Simulation summary

## Mg3Pd4Si (P4/mmm)
DFT (r2SCAN) results
formation energy: -0.64 eV/atom